Relaxed structures from a DFT study of one triplet O2 molecule in amorphous HfO2

They can include metastable forms, forms that only their symmetry keeps from distorting, and reference structures, such as a clean host or a free molecule. Many lattices were held, and may come from another functional. Learned potentials proposed many of the starting structures, and made any amorphous part.

A cell of the film with one added O2 (36 Hf and 74 O atoms, net moment 2 μB), relaxed in r2SCAN+rVV10:
110
Lattice="10.9357 -0.0286 -0.0295 -0.025 11.1974 -0.152 -0.031 -0.1551 10.9693" pbc="T T T"
O 4.341 6.335 0.064
O 3.446 9.111 0.144
Hf 10.342 7.995 0.152
O 3.3 0.597 0.284
O 10.205 0.911 0.314
O 7.76 0.66 0.413
Hf 8.139 5.527 0.427
O 9.182 3.942 1.098
O 2.922 4.528 1.145
Hf 5.094 8.16 1.069
O 1.201 7.185 1.206
O 4.391 2.581 1.269
Hf 4.989 4.576 1.275
O 5.593 10.29 1.321
Hf 6.066 1.189 1.397
O 6.558 6.603 1.39
Hf 2.322 2.559 1.514
O 9.508 6.692 1.543
Hf 1.94 9.031 1.602
Hf 9.064 10.801 1.552
O 1.421 11.154 1.572
O 0.577 3.594 1.752
O 10.6 9.129 1.949
O 6.544 3.154 1.969
O 3.472 7.849 2.318
O 8.112 9.267 2.609
O 7.647 0.639 2.825
Hf 10.18 4.465 2.98
O 8.131 5.229 2.995
O 5.655 8.381 3.088
O 5.089 5.162 3.178
O 5.194 0.759 3.283
Hf 6.401 10.228 3.349
O 10.066 0.291 3.358
O 2.143 1.863 3.389
Hf 9.602 7.947 3.41
Hf 6.644 6.613 3.531
O 2.24 9.649 3.598
Hf 1.102 0.099 3.742
O 9.123 2.972 3.844
Hf 7.206 3.582 3.778
O 10.66 6.245 3.977
Hf 3.736 8.314 4.376
O 0.723 4.042 4.51
O 2.776 6.441 4.645
O 8.056 7.399 4.674
O 10.546 9.117 4.667
Hf 8.864 1.101 4.885
O 4.162 3.108 4.894
Hf 5.004 1.32 5.144
O 6.94 2.128 5.112
O 6.579 4.984 5.122
O 5.3 7.082 5.108
O 4.947 10.084 5.126
O 7.336 10.83 5.061
Hf 4.315 5.179 5.229
O 0.383 1.379 5.265
Hf 2.024 2.661 5.322
Hf 1.037 5.823 5.532
O 3.069 0.78 5.639
O 2.855 8.658 6.126
O 2.602 4.497 6.275
O 9.442 11.001 6.337
O 9.302 2.36 6.535
Hf 10.536 9.256 6.631
Hf 6.83 6.376 6.673
O 0.246 7.297 6.683
O 1.084 10.599 6.703
Hf 6.45 10.19 6.782
Hf 3.085 10.41 6.86
O 7.043 8.35 7.044
O 4.92 5.632 7.075
O 5.463 0.973 7.169
O 8.598 5.455 7.17
Hf 10.874 1.13 7.294
O 1.654 2.291 7.395
O 0.389 4.895 7.411
O 4.793 9.792 7.927
Hf 8.552 3.502 8.017
O 6.541 3.874 7.981
O 9.444 8.289 8.111
Hf 10.153 6.338 8.248
Hf 2.089 4.084 8.286
O 7.49 10.392 8.516
Hf 5.681 2.192 8.716
O 6.591 6.583 8.738
O 10.636 10.899 8.733
O 4.064 3.441 8.88
O 2.983 5.801 8.949
O 2.645 10.692 8.896
O 7.652 1.915 9.026
O 10.084 2.147 8.963
Hf 5.047 5.343 9.094
Hf 7.616 8.384 9.175
O 9.305 4.502 9.649
Hf 8.811 0.371 9.703
O 0.449 6.73 9.802
Hf 4.482 10.169 9.89
O 1.131 4.274 10.073
O 8.717 6.884 10.106
O 5.539 0.777 10.232
O 5.875 8.675 10.213
Hf 1.097 -0.127 10.444
O 3.479 1.498 10.434
O 6.259 4.414 10.627
O 0.873 9.195 10.717
O 8.921 9.45 10.668
O 1.34 1.907 10.78
Hf 10.539 3.063 10.777
Hf 2.159 5.886 10.864

A cell of the film with one added O2 (36 Hf and 74 O atoms, net moment 2 μB), relaxed in r2SCAN+rVV10:
110
Lattice="10.9357 -0.0286 -0.0295 -0.025 11.1974 -0.152 -0.031 -0.1551 10.9693" pbc="T T T"
O 4.364 6.324 0.017
O 3.458 9.011 0.043
Hf 10.35 8.02 0.112
O 10.177 1.043 0.27
O 7.72 0.623 0.377
Hf 8.157 5.528 0.378
O 3.457 0.399 0.82
Hf 5.094 8.115 1.018
O 9.207 3.954 1.057
O 4.382 2.62 1.167
O 2.922 4.612 1.168
Hf 5 4.579 1.234
O 1.206 7.201 1.17
Hf 6.066 1.288 1.333
O 5.615 10.299 1.251
O 6.564 6.594 1.361
Hf 2.374 2.638 1.484
O 9.514 6.696 1.498
Hf 9.08 10.836 1.517
O 1.169 11.153 1.529
Hf 1.935 9.035 1.551
O 0.583 3.599 1.722
O 3.551 10.957 1.788
O 6.591 3.191 1.916
O 10.589 9.107 1.914
O 3.476 7.881 2.295
O 8.124 9.297 2.552
O 7.656 0.67 2.784
Hf 10.181 4.477 2.941
O 8.144 5.251 2.983
O 5.667 8.411 3.032
O 5.1 5.157 3.149
O 5.255 0.806 3.235
O 2.15 1.835 3.345
Hf 6.451 10.251 3.32
O 10.017 0.286 3.37
Hf 9.608 7.946 3.371
Hf 6.637 6.633 3.498
O 2.174 9.637 3.57
Hf 1.054 0.101 3.695
Hf 7.208 3.607 3.746
O 9.122 2.99 3.82
O 10.663 6.253 3.949
Hf 3.728 8.37 4.362
O 0.732 4.045 4.467
O 8.046 7.434 4.633
O 10.54 9.127 4.637
O 2.768 6.491 4.657
Hf 8.855 1.127 4.876
O 4.153 3.116 4.851
O 4.984 10.113 5.048
O 7.36 10.837 5.044
Hf 5.001 1.336 5.11
O 6.926 2.149 5.087
O 6.578 5.007 5.094
O 5.289 7.107 5.065
O 0.38 1.374 5.244
Hf 4.305 5.201 5.19
Hf 2.02 2.659 5.276
Hf 1.035 5.822 5.511
O 3.077 0.782 5.632
O 2.892 8.775 6.12
O 2.6 4.495 6.242
O 9.456 11.016 6.318
O 9.283 2.382 6.522
Hf 6.821 6.396 6.638
Hf 10.535 9.263 6.596
O 0.259 7.307 6.654
Hf 6.423 10.201 6.746
O 1.078 10.609 6.781
Hf 3.068 10.506 6.926
O 4.916 5.645 7.032
O 7.026 8.37 7.012
O 5.429 0.972 7.133
O 8.582 5.47 7.152
Hf 10.859 1.155 7.279
O 1.653 2.292 7.352
O 0.387 4.9 7.386
O 4.774 9.819 7.943
Hf 8.526 3.522 8.008
O 6.509 3.889 7.973
O 9.44 8.3 8.06
Hf 10.157 6.345 8.219
Hf 2.089 4.072 8.267
O 7.471 10.417 8.473
Hf 5.634 2.182 8.701
O 6.572 6.614 8.706
O 10.598 10.937 8.74
O 10.083 2.183 8.93
O 4.035 3.421 8.881
O 2.993 5.794 8.906
O 7.618 1.936 9.018
Hf 5.06 5.33 9.049
O 2.687 10.866 9.034
Hf 7.621 8.404 9.135
O 9.31 4.516 9.624
Hf 8.777 0.403 9.671
O 0.457 6.747 9.763
Hf 4.488 10.201 9.906
O 1.145 4.287 10.057
O 8.722 6.909 10.065
O 5.352 0.869 10.229
O 5.934 8.713 10.228
Hf 1.026 -0.063 10.444
O 6.28 4.428 10.588
O 8.96 9.492 10.625
O 1.554 1.907 10.736
O 0.901 9.216 10.668
Hf 10.582 3.043 10.768
Hf 2.173 5.912 10.819

A cell of the film (36 Hf and 72 O atoms), relaxed in r2SCAN+rVV10:
108
Lattice="10.9357 -0.0286 -0.0295 -0.025 11.1974 -0.152 -0.031 -0.1551 10.9693" pbc="T T T"
Hf 2.195 6.026 -0.075
O 4.339 6.303 0.104
Hf 10.384 8.065 0.109
O 3.495 9.148 0.098
O 10.224 0.957 0.296
O 7.705 0.678 0.405
Hf 8.147 5.578 0.452
O 9.244 4.005 1.074
Hf 5.119 8.137 1.063
O 4.277 2.436 1.214
O 2.864 4.487 1.165
O 1.221 7.259 1.177
Hf 4.914 4.437 1.274
O 5.577 10.289 1.32
Hf 5.978 1.178 1.39
O 6.634 6.714 1.384
O 1.728 0.149 1.541
Hf 2.291 2.423 1.511
O 9.512 6.832 1.53
Hf 2.007 9.102 1.53
Hf 9.017 10.86 1.526
O 0.547 3.457 1.768
O 10.693 9.29 1.925
O 6.49 3.111 1.952
O 3.476 7.877 2.294
O 8.156 9.323 2.612
O 7.613 0.664 2.836
O 8.122 5.218 2.912
Hf 10.187 4.423 2.977
O 5.127 5.129 3.142
O 5.662 8.386 3.085
O 10.046 0.412 3.278
O 5.159 0.734 3.303
Hf 6.399 10.234 3.342
O 2.125 1.804 3.445
Hf 9.671 7.999 3.36
Hf 6.676 6.632 3.514
O 2.281 9.722 3.518
Hf 1.037 0.088 3.686
Hf 7.165 3.599 3.739
O 9.086 2.987 3.847
O 10.68 6.234 3.925
Hf 3.725 8.335 4.359
O 0.703 4.004 4.528
O 2.778 6.442 4.647
O 8.123 7.44 4.585
O 10.647 9.2 4.61
Hf 8.827 1.118 4.868
O 4.163 3.099 4.886
O 6.919 2.168 5.112
O 6.599 5.006 5.104
O 5.302 7.08 5.093
O 4.952 10.055 5.123
O 7.291 10.877 5.07
Hf 5.019 1.315 5.159
Hf 4.311 5.176 5.215
O 0.403 1.285 5.272
Hf 2.026 2.63 5.337
Hf 1.03 5.799 5.518
O 3.105 0.799 5.74
O 2.805 8.719 6.077
O 2.603 4.476 6.281
O 9.434 10.969 6.293
O 9.265 2.346 6.534
O 0.193 7.278 6.621
Hf 10.552 9.249 6.598
Hf 6.8 6.357 6.689
Hf 6.431 10.154 6.764
O 1.088 10.585 6.836
Hf 3.082 10.435 6.906
O 7.085 8.328 7.021
O 4.904 5.61 7.074
O 5.445 0.917 7.197
O 8.567 5.438 7.18
Hf 10.824 1.122 7.292
O 1.587 2.296 7.395
O 0.4 4.908 7.413
O 4.772 9.685 7.904
Hf 8.493 3.49 8.04
O 6.478 3.861 8.041
O 9.472 8.3 8.103
Hf 10.149 6.323 8.249
Hf 2.075 4.061 8.313
O 7.426 10.391 8.526
O 6.571 6.579 8.745
O 10.568 10.912 8.727
Hf 5.605 2.141 8.752
O 4.021 3.403 8.941
O 7.58 1.893 9.044
O 10.03 2.142 8.961
O 2.988 5.774 8.978
O 2.751 10.846 9.02
Hf 5.047 5.311 9.117
Hf 7.639 8.371 9.156
O 9.285 4.492 9.63
Hf 8.765 0.375 9.709
O 0.462 6.766 9.781
Hf 4.557 10.137 9.848
O 1.083 4.308 10.078
O 8.75 6.896 10.087
O 5.934 8.648 10.23
O 5.256 0.816 10.292
Hf 1.078 -0.049 10.368
O 1.546 1.926 10.64
O 8.924 9.489 10.649
O 6.252 4.44 10.686
O 0.917 9.259 10.673
Hf 10.572 3.033 10.769

A cell of the film with one added O2 (36 Hf and 74 O atoms, net moment 2 μB), relaxed in r2SCAN+rVV10:
110
Lattice="10.7295 0.3546 -0.2047 0.3523 11.1842 -0.2628 -0.1963 -0.2633 11.0769" pbc="T T T"
O 10.361 7.825 -0.213
O 10.246 10.96 -0.156
O 1.223 2.066 0.242
O 3.972 4.374 0.459
O 5.749 9.89 0.474
Hf 0.738 5.836 0.601
O 9.104 3.531 0.848
Hf 1.625 10.996 0.756
Hf 6.532 8.071 0.907
O 5.09 6.575 1.053
Hf 9.748 9.326 1.144
Hf 5.185 0.64 1.165
Hf 8.914 1.503 1.175
O 7.447 5.372 1.157
Hf 2.859 2.755 1.263
O 2.537 6.866 1.299
O 3.116 0.554 1.355
O 1.081 9.3 1.629
Hf 5.673 4.519 1.686
O 6.965 1.511 1.832
O 1.683 4.285 1.867
O 10.297 5.873 2.041
O 8.211 8.136 1.971
O 4.716 2.6 2.218
O 0.095 0.801 2.293
O 9.097 10.921 2.261
Hf 8.799 4.518 2.706
O 5.708 8.366 2.709
Hf 4.03 7.152 2.828
O 5.604 11.254 2.896
O 10.283 8.579 3.042
O 9.157 2.561 3.125
O 3.351 9.156 3.066
O 2.12 1.845 3.339
O 6.862 3.775 3.277
O 4.977 5.425 3.38
Hf 1.454 8.732 3.601
Hf 1.123 4.981 3.687
Hf 9.748 0.841 3.921
O 2.813 1.019 3.945
Hf 6.134 1.794 3.88
O 2.191 6.682 3.917
Hf 8.495 8.143 3.978
O 7.869 6.116 4.11
Hf 5.02 9.725 4.217
O 1.102 10.592 4.275
O 10.162 4.773 4.368
O 2.53 3.867 4.486
O 7.827 1.058 4.857
O 4.462 7.709 4.865
O 6.95 9.193 4.887
Hf 6.226 4.938 5.049
O 5.204 3.122 5.2
O 9.855 7.332 5.27
O 9.396 9.831 5.361
O 5.489 0.358 5.605
O 1.571 8.37 5.642
O 10.541 1.727 5.657
O 7.995 3.83 5.768
O 3.63 10.28 5.767
Hf 9.07 5.62 6.003
Hf 7.719 10.804 5.951
Hf 3.062 7.03 6.147
Hf 3.382 3.643 6.184
Hf 1.447 0.195 6.282
O 2.894 1.712 6.291
O 4.629 5.392 6.38
O 2.016 5.286 6.609
O 7.123 6.08 6.621
Hf 10.625 8.657 6.657
Hf 9.244 2.69 6.948
O 10.319 4.391 7.129
Hf 4.323 0.38 7.332
O 0.8 10.138 7.375
O 8.409 0.867 7.602
O 9.891 6.818 7.703
O 4.082 7.777 7.68
O 6.619 10.977 7.743
O 1.522 7.477 7.977
O 5.021 2.245 8.109
Hf 5.802 6.676 8.112
O 2.407 0.324 8.16
O 7.094 8.313 8.175
Hf 0.926 5.303 8.311
O 10.596 1.914 8.405
O 9.555 9.383 8.351
O 8.017 3.327 8.544
O 2.392 3.446 8.527
Hf 2.597 9.308 8.574
O 4.459 10.102 8.619
Hf 10.18 11.254 8.882
Hf 6.871 1.624 9.032
O 4.519 5.444 9.197
Hf 8.787 7.64 9.283
Hf 1.665 1.695 9.435
O 7.498 6.078 9.519
Hf 6.184 9.638 9.49
Hf 4.329 3.504 9.631
O 1.431 10.727 9.773
O 10.146 5.016 10
O 1.857 5.628 10.042
O 5.395 7.7 10.005
O 8.482 1.301 10.186
Hf 8.187 4.317 10.329
O 2.762 8.517 10.332
O 5.972 0.426 10.428
O 6.222 3.259 10.409
O 3.497 1.841 10.497
Hf 3.496 6.702 10.627
O 7.869 8.849 10.696

A cell of the film with one added O2 (36 Hf and 74 O atoms, net moment 2 μB), relaxed in r2SCAN+rVV10:
110
Lattice="10.7295 0.3546 -0.2047 0.3523 11.1842 -0.2628 -0.1963 -0.2633 11.0769" pbc="T T T"
O 8.071 9.111 -0.299
O 10.394 8.039 -0.054
O 10.251 11.051 0.026
O 3.196 9.828 0.108
O 3.863 4.505 0.333
O 1.232 2.23 0.394
O 5.896 10.04 0.581
Hf 0.742 6.038 0.695
O 3.797 8.977 0.797
O 9.099 3.645 0.888
O 5.084 6.653 1.038
Hf 6.554 8.142 0.989
O 7.488 5.618 1.07
Hf 1.241 0.1 1.214
Hf 5.115 0.827 1.199
Hf 8.921 1.6 1.194
O 2.485 7.028 1.264
Hf 9.789 9.455 1.329
Hf 5.655 4.611 1.431
Hf 2.824 2.979 1.5
O 6.982 1.596 1.685
O 3.044 0.817 1.758
O 1.581 4.54 1.76
O 4.829 2.756 1.97
O 1.123 9.626 1.987
O 8.203 8.327 2.126
O 10.251 6.055 2.168
O 9.102 11.088 2.389
O 0.076 1.175 2.471
Hf 8.743 4.685 2.677
Hf 4.01 7.15 2.822
O 5.648 8.435 2.752
O 6.811 4.066 3.108
O 4.61 5.209 3.119
O 5.407 0.3 3.241
O 8.737 2.558 3.207
O 10.333 8.725 3.21
O 3.406 9.112 3.463
O 2.388 3.152 3.574
Hf 6.688 1.991 3.724
Hf 1.058 4.872 3.719
O 2.118 6.706 3.917
Hf 1.497 8.843 3.916
Hf 9.866 0.984 3.962
O 7.823 6.204 4.144
Hf 8.594 8.149 4.107
Hf 5.176 9.944 4.194
O 10.041 4.654 4.295
O 1.059 10.674 4.673
O 5.325 3.037 4.803
O 4.691 6.964 4.798
Hf 5.949 5.144 4.87
O 6.99 9.219 4.877
O 8.056 1.058 5.137
Hf 3.395 3.246 5.29
O 10.014 7.151 5.267
O 10.549 2.063 5.58
O 1.958 4.693 5.584
O 5.625 0.325 5.739
O 7.843 3.805 5.705
O 9.375 9.537 5.675
Hf 3.018 6.463 5.945
O 1.837 8.298 5.938
Hf 8.926 5.578 6.001
O 3.893 10.09 5.961
Hf 7.776 10.727 6.106
O 2.909 1.567 6.165
O 4.386 4.864 6.236
O 6.942 6.067 6.587
Hf 1.192 0.508 6.653
Hf 9.034 2.632 6.841
Hf 10.708 8.395 6.793
O 10.135 4.31 7.099
O 4.153 7.531 7.341
Hf 4.417 0.373 7.381
O 1.462 6.463 7.491
O 0.904 9.974 7.477
O 8.498 0.806 7.714
O 9.684 6.763 7.736
Hf 2.936 9.156 7.8
O 6.713 11.008 7.868
O 2.514 0.325 8.24
O 5.07 2.228 8.19
Hf 5.877 6.778 8.176
O 7.179 8.379 8.249
O 0.083 1.381 8.343
Hf 0.703 4.968 8.529
O 9.762 9.257 8.537
O 8.012 3.334 8.567
O 4.58 10.002 8.567
O 2.187 3.439 8.75
Hf 10.27 11.176 8.956
Hf 6.892 1.648 9.114
O 4.508 5.49 9.165
Hf 8.85 7.61 9.429
O 2.547 8.154 9.444
Hf 4.206 3.533 9.541
O 7.431 6.114 9.517
Hf 1.722 1.6 9.643
Hf 6.253 9.701 9.596
O 10.006 5.269 10.002
O 5.347 7.817 10.035
O 1.374 10.92 9.983
O 1.734 5.665 10.106
O 8.571 1.348 10.213
Hf 8.103 4.396 10.35
O 5.928 0.519 10.467
O 6.165 3.397 10.478
Hf 3.442 6.712 10.536
O 3.537 1.822 10.591

A cell of the film with one added O2 (36 Hf and 74 O atoms, net moment 2 μB), relaxed in r2SCAN+rVV10:
110
Lattice="10.7295 0.3546 -0.2047 0.3523 11.1842 -0.2628 -0.1963 -0.2633 11.0769" pbc="T T T"
O 8.021 9.167 -0.329
O 10.316 8.02 -0.045
O 10.254 11.017 -0.016
O 5.627 10.047 0.339
O 1.274 2.209 0.419
O 3.955 4.439 0.373
Hf 0.773 6.096 0.684
O 9.212 3.611 0.857
Hf 6.466 8.261 0.903
O 5.07 6.72 0.974
Hf 1.614 11.185 0.991
Hf 5.086 0.831 1.069
Hf 8.949 1.571 1.124
O 7.459 5.442 1.129
O 2.523 7.251 1.128
Hf 9.676 9.459 1.307
O 6.974 1.621 1.533
Hf 2.841 2.959 1.515
O 3.057 0.745 1.697
O 1.66 4.592 1.689
Hf 5.552 4.689 1.665
O 0.997 9.506 1.899
O 4.847 2.734 2.101
O 10.277 6.024 2.147
O 8.075 8.282 2.132
O 9.035 11.123 2.296
O 0.08 1.094 2.453
O 5.401 8.745 2.5
Hf 8.795 4.607 2.667
Hf 3.876 7.277 2.686
O 5.394 0.266 3.131
O 8.71 2.529 3.15
O 4.156 5.21 3.079
O 6.8 4.046 3.237
O 10.201 8.802 3.219
O 3.186 9.363 3.183
O 5.955 6.628 3.254
O 2.345 3.078 3.547
Hf 6.647 1.857 3.57
Hf 1.126 4.875 3.651
O 2.032 6.786 3.81
Hf 1.415 8.829 3.869
Hf 9.817 0.976 3.952
Hf 8.579 8.059 4.115
Hf 4.993 9.925 4.133
O 10.205 4.514 4.255
O 8.155 5.996 4.251
O 5.998 6.778 4.569
O 4.23 7.834 4.725
O 6.959 9.208 4.715
O 0.95 10.619 4.651
O 7.961 0.902 4.984
O 5.468 2.852 4.962
Hf 3.499 3.347 5.153
Hf 6.416 4.721 5.206
O 10.199 7.128 5.242
O 2.078 4.767 5.503
O 10.591 1.976 5.567
O 5.495 0.155 5.691
O 9.28 9.381 5.74
O 8.081 3.691 5.808
Hf 3.017 6.554 5.921
O 1.823 8.307 5.93
O 3.499 10.392 5.855
O 4.556 5.037 6.029
Hf 9.239 5.523 6.007
Hf 7.73 10.666 6.016
O 2.931 1.814 6.233
Hf 1.357 0.447 6.55
O 7.208 5.91 6.748
Hf 10.744 8.402 6.796
Hf 9.295 2.567 7.018
O 10.419 4.26 7.096
Hf 4.408 0.49 7.326
O 4.204 7.526 7.324
O 1.594 6.478 7.516
O 0.931 9.986 7.476
O 8.591 0.735 7.634
O 9.805 6.732 7.758
Hf 2.943 9.172 7.797
O 6.744 11.093 7.774
O 5.107 2.275 8.149
Hf 5.94 6.737 8.16
O 7.234 8.362 8.18
O 2.561 0.319 8.272
O 4.691 9.965 8.284
O 0.164 1.37 8.4
O 8.169 3.345 8.593
Hf 0.818 4.979 8.594
O 9.821 9.228 8.553
O 2.253 3.435 8.869
Hf 10.344 11.139 8.951
Hf 6.955 1.674 9.057
O 4.546 5.472 9.123
Hf 8.864 7.61 9.407
O 2.665 8.357 9.547
Hf 6.267 9.731 9.461
Hf 4.302 3.532 9.596
O 7.461 6.13 9.588
Hf 1.787 1.573 9.684
O 5.388 7.811 9.926
O 10.095 5.27 10.023
O 1.459 10.862 10.034
O 8.619 1.309 10.148
O 1.819 5.718 10.135
O 5.98 0.502 10.372
O 6.26 3.337 10.361
Hf 8.124 4.385 10.402
Hf 3.485 6.814 10.444
O 3.632 1.769 10.643

A cell of the film with one added O2 (36 Hf and 74 O atoms, net moment 2 μB), relaxed in r2SCAN+rVV10:
110
Lattice="11.1185 0.2021 -0.3228 0.2036 11.0423 -0.1476 -0.3226 -0.1472 10.8164" pbc="T T T"
O 3.316 0.952 -0.099
O 10.113 9.818 -0.074
O 3.36 7.079 0.132
O 11.152 5.763 0.234
Hf 1.15 1.331 0.27
O 1.997 3.344 0.272
Hf 8.508 8.456 0.378
O 5.176 10.151 0.378
Hf 5.047 8.075 0.477
Hf 6.941 5.303 0.666
O 1.816 10.344 0.707
O 8.27 1.394 0.859
Hf 2.074 5.666 0.906
Hf 3.934 2.829 0.988
Hf 6.656 0.217 1.14
O 8.671 4.357 1.161
Hf 0.586 8.79 1.263
O 5.743 3.84 1.373
O 8.124 6.72 1.482
Hf 9.695 2.654 1.614
O 10.115 7.989 1.649
Hf 3.59 10.791 1.56
O 5.525 6.462 1.652
O 7.101 9.187 1.801
Hf 9.908 5.923 1.887
O 4.965 1.223 2.006
O 3.352 4.593 2.022
O -0.005 1.026 2.109
O 3.93 8.806 2.078
O 2.413 1.564 2.17
O 1.677 7.181 2.197
O 11.038 4.191 2.282
O 7.143 0.402 3.127
Hf 4.962 5.267 3.186
O 0.904 9.493 3.225
O 3.123 10.599 3.614
O 9.5 2.665 3.742
Hf 2.727 8.372 3.706
Hf 1.103 0.619 3.815
Hf 7.248 9.573 3.814
O 9.634 5.784 3.886
Hf 5.403 1.325 4.011
O 4.793 3.32 3.978
O 4.024 6.833 4.007
O 6.85 5.29 4.06
O 8.992 8.437 4.19
O 10.254 0.235 4.258
Hf 10.94 4.08 4.312
Hf 10.759 9.344 4.62
O 5.558 10.477 4.615
O 1.745 4.895 4.669
O 1.269 2.385 4.809
O 6.916 2.074 4.959
O 6.549 8.007 5.005
Hf 8.173 6.656 5.079
O 1.08 7.659 5.065
Hf 8.866 1.406 5.246
Hf 3.063 3.465 5.337
O 3.835 1.543 5.413
O 3.701 8.72 5.544
O 8.091 10.588 5.47
O 4.565 5.048 5.598
Hf 6.456 3.91 5.687
O 1.682 10.796 5.656
Hf 3.827 10.691 5.909
O 10.819 5.068 6.043
Hf 4.747 7.063 6.075
O 8.442 3.347 6.267
Hf 1.289 6.071 6.297
O 10.672 9.757 6.537
O 7.04 5.658 6.561
O 10.238 1.59 6.773
O 8.526 7.686 6.898
Hf 7.206 9.439 6.934
O 2.434 4.021 7.119
O 5.526 3.016 7.233
O 2.969 6.856 7.212
O 5.524 10.507 7.418
O 5.988 7.825 7.559
Hf 0.78 0.047 7.743
O 2.904 0.128 7.904
O 0.287 6.99 7.923
Hf 9.436 3.11 7.983
O 4.898 5.485 8.131
O 8.563 10.053 8.203
O 8.912 5.064 8.443
Hf 7.431 6.502 8.408
Hf 10.418 9.001 8.428
O 1.426 9.29 8.501
O 7.898 1.988 8.793
O 0.019 3.829 8.833
O 1.195 1.61 9.008
Hf 2.021 3.436 9.001
Hf 2.288 7.569 9.049
O 10.786 11.046 8.971
Hf 5.949 2.779 9.086
Hf 10.66 5.92 9.072
O 4.275 5.708 9.168
Hf 4.424 10.693 9.199
O 9.05 7.438 9.43
O 3.978 8.68 9.373
O 6.676 4.594 9.56
O 1.714 5.449 9.578
O 3.977 3.199 9.802
Hf 8.72 0.391 9.898
O 5.593 1.05 10.094
O 6.494 7.174 10.253
O 0.512 7.688 10.278
O 10.036 2.179 10.42
O 7.396 10.038 10.354

A cell of the film with one added O2 (36 Hf and 74 O atoms, net moment 2 μB), relaxed in r2SCAN+rVV10:
110
Lattice="11.1185 0.2021 -0.3228 0.2036 11.0423 -0.1476 -0.3226 -0.1472 10.8164" pbc="T T T"
O 3.279 0.902 -0.099
O 3.509 6.938 0.048
O 10.079 9.894 0.135
O 2.007 3.332 0.245
Hf 1.142 1.295 0.291
Hf 8.532 8.478 0.438
O 5.177 10.148 0.408
O 5.847 3.608 0.526
Hf 6.96 5.332 0.49
Hf 5.084 8.069 0.493
O 0.156 5.527 0.559
O 1.833 10.317 0.739
O 8.285 1.338 0.85
Hf 3.972 2.742 0.782
O 8.792 4.372 0.77
Hf 2.193 5.606 0.895
Hf 6.653 0.207 1.148
Hf 0.599 8.766 1.26
O 8.128 6.689 1.438
Hf 9.658 2.646 1.564
O 5.564 6.337 1.639
Hf 3.6 10.779 1.595
O 10.166 7.915 1.666
Hf 9.904 5.88 1.775
O 7.113 9.181 1.845
O 3.568 4.501 1.938
O 4.971 1.266 2.01
O -0.032 1.056 2.104
O 3.955 8.775 2.09
O 2.388 1.526 2.174
O 1.784 7.159 2.161
O 11.008 4.157 2.267
O 7.132 4.209 2.59
O 7.278 2.968 2.689
O 7.158 0.408 3.155
O 0.904 9.481 3.22
Hf 4.956 5.358 3.287
O 3.104 10.573 3.63
O 9.42 5.63 3.712
Hf 2.726 8.4 3.724
Hf 1.09 0.646 3.816
O 9.517 2.642 3.763
Hf 7.262 9.575 3.862
Hf 5.462 1.375 4.025
O 4.901 3.406 4.051
O 4.019 6.861 4.074
O 9.032 8.379 4.212
O 10.246 0.227 4.265
Hf 10.875 4.137 4.266
O 6.739 5.534 4.299
O 1.709 4.911 4.633
Hf 10.773 9.338 4.591
O 5.547 10.509 4.582
O 1.222 2.418 4.803
O 1.146 7.685 5.085
O 6.894 2.034 5.165
Hf 8.328 6.624 5.188
O 6.63 8.085 5.164
Hf 8.871 1.405 5.292
Hf 3.034 3.485 5.322
O 3.816 1.574 5.351
O 8.107 10.566 5.49
O 3.717 8.735 5.585
O 4.513 5.069 5.721
O 1.678 10.833 5.658
Hf 6.407 3.919 5.848
O 10.6 5.46 5.815
Hf 3.824 10.717 5.898
Hf 4.775 7.077 6.145
O 8.487 3.4 6.302
Hf 1.301 6.08 6.295
O 10.682 9.741 6.504
O 7.077 5.674 6.654
O 10.163 1.535 6.86
O 2.276 4.068 7.042
O 8.617 7.72 6.986
Hf 7.187 9.418 6.95
O 5.49 3.065 7.332
O 3.051 6.792 7.296
O 5.505 10.485 7.401
O 5.977 7.807 7.65
Hf 0.778 0.022 7.76
O 2.902 0.164 7.897
O 0.333 6.953 7.94
Hf 9.358 3.1 8.065
O 8.575 10.041 8.207
Hf 10.406 8.944 8.338
O 1.46 9.252 8.429
Hf 7.438 6.54 8.465
O -0.032 3.888 8.634
O 8.884 5.048 8.613
O 7.822 2.012 8.899
Hf 1.935 3.428 8.93
O 1.118 1.596 9.025
O 10.804 10.927 9.012
Hf 10.67 5.918 9.109
Hf 2.314 7.547 9.059
Hf 5.878 2.861 9.237
Hf 4.418 10.689 9.191
O 6.443 4.861 9.324
O 3.974 8.689 9.427
O 9.097 7.457 9.5
O 3.819 3.038 9.552
O 1.724 5.419 9.577
Hf 8.726 0.342 9.9
O 5.536 1.023 10.123
O 6.508 7.242 10.301
O 0.532 7.712 10.268
O 7.375 10.016 10.349
O 10.037 2.139 10.384
